Simulation summary

Q: What does transition-state theory on r2SCAN+rVV10 give for the reaction O-H* + O-Zr(C5H5)(NMe2)2* → (O)2Zr(C5H5)(NMe2)* + HNMe2 (later ligand exchange; following O-H* + ZrCp(NMe2)3 → O-Zr(C5H5)(NMe2)2* + HNMe2; the grafted Zr is bonded to two O of the surface) on hydroxylated monoclinic HfO2(-111) surface with terminal and bridging OH densities of 2.3 and 2.3 nm⁻², respectively (surface supercell of 1.31 nm²) (remark: this method missed its lab check on barriers; a higher saddle may lie on the way; the products lie above the transition state)?
A: The log10 of the rate constant of crossing the barrier in s⁻¹ (100 °C) is -1.5, the log10 of the rate constant of crossing the barrier in s⁻¹ (200 °C) is 1.6, the log10 of the rate constant of crossing the barrier in s⁻¹ (300 °C) is 3.7 and the log10 of the rate constant of crossing the barrier in s⁻¹ (400 °C) is 5.2.